First-principles data

In experiments on NbS2 (P63/mmc), the density is 4.41 g/cm³ (hexagonal). r2SCAN+rVV10 predicts that 2H-NbS2 (P63/mmc, #194) has a ρ_calc of 4.45 g/cm^3 and a formation energy ΔEcp relative to the most competing phases of -2 meV atom⁻¹.
r2SCAN predicts that Sc2GeAs (R-3m, #166) has a shear modulus G of 32 GPa and a Young's modulus of 85 GPa.
r2SCAN predicts that KSr3Ir8 (R32, #155) has a ρ_calc of 10.48 g/cm^3, a formation energy ΔEcp relative to the most competing phases of 79 meV atom⁻¹, a cohesion energy of 5.47 eV per atom and a DOS(EF) of 0.58 per eV per atom.
r2SCAN+U predicts that the (01-12) Li3MgMnAl3O8 surface (R-3m, #166) has a surface formation energy of 0.95 J/m².
r2SCAN+rVV10 predicts that the (121) ordered GaSe0.5S0.5 surface (Pmn21, #31) has a surface formation energy of 0.68 J/m².
r2SCAN+rVV10 gives Ba4AsTe2Br (R-3m, #166) a net magnetization of 0.00 μB/atom.
r2SCAN predicts that Sn2GeO6 (P21/c, #14) has a formation energy from the elements of -1.80 eV per atom.
HSE06 gives In8W7Se15S7 (P-3) a computed direct band gap of 0.73 eV.